According to HSE06, NaAuBr2 (Pmmn) has a net spin moment of 0.00 μ_B/atom.